Calculated properties

Task: estimate the r²SCAN0 result for Bi11SbF36 [C2].
Answer: computed VBM–CBM gap 7.5 eV

Q: What does HSE06 hybrid DFT give for manganese iridium oxide (MnIrO4) [I4_1md]?
A: The computed VBM–CBM gap is 1.2 eV.

Task: estimate the r²SCAN+rVV10 result for Nb3S5 [P1].
Answer: computed VBM–CBM gap 0.0 eV

Q: What does evGW0 give for C4N6 [Cmce]?
A: The computed VBM–CBM gap is 5.0 eV.

Q: What does r2SCAN meta-GGA give for barium zirconium rhenium oxide (Ba24Zr5ReO36) [P-3]?
A: The computed VBM–CBM gap is 1.4 eV.

Task: estimate the r²SCAN+rVV10 result for manganese zirconium sulfide (Mn2ZrS6) [P-3m1].
Answer: computed VBM–CBM gap 0.1 eV

Task: estimate the r²SCANh result for Ag4In3Sb(SeO4)8 [C2/m].
Answer: computed VBM–CBM gap 2.6 eV

Task: estimate the DD-r²SCANH with spin-orbit coupling result for BiAl(BO3)2 [R-3].
Answer: computed VBM–CBM gap 5.5 eV

Q: What does r2SCAN meta-GGA give for Mg2Ag30O [P4/mmm] (no spin)?
A: The computed VBM–CBM gap is 0.0 eV.

Task: estimate the HSE06 hybrid DFT result for SnSb4Te7 [P-3m1].
Answer: computed VBM–CBM gap 0.3 eV

Q: What does r²SCAN+D4 give for SmThPo6 [Amm2] (remark: 4f levels left out)?
A: The computed VBM–CBM gap is 0.0 eV.

Task: estimate the HSE06 hybrid DFT result for Sr4CaCl10 [R-3m].
Answer: computed VBM–CBM gap 6.5 eV